First-principles data

Formula, Case, Theory, Result
Al at the (20-21)[1-210] symmetric tilt grain boundary in hcp Ru, "substituting for Ru, 1.39 solute atoms per nm²", r2SCAN meta-GGA, "shortest Al-Ru distance 2.69 Å; Bader charge of the Al solute 1.85 e; expansion normal to the boundary, relative to the clean one 0.01 Å"
Al substituting for Ru at the Σ3 (111)[1-10] symmetric tilt grain boundary in CsCl-type RuAl, 1.62 solute atoms per nm², r2SCAN meta-GGA, "shortest Al-Ru distance 2.40 Å; shortest Al-Al distance 2.58 Å; Bader charge of the Al solute 1.72 e; expansion normal to the boundary, relative to the clean one 0.03 Å"